First-principles data

## amorphous InGaZnO4 generated with a cooling rate of 270 K/ps, Zn atom (bonded to 5 O at 1.97 to 2.43 Å), defect-free quenched configuration #7
LAK on r2SCAN geometries results
remark: such values missed their lab check; a learned potential made the glass
quadrupole coupling C_Q of ⁶⁷Zn: 19.6 MHz